compound, space group, functional, mean Bader basin volume (Hf) [Å³], mean Bader basin volume (Co) [Å³]
Co5Hf, "P6/mmm, hexagonal", DFT-r2SCAN, 13.8, 12.5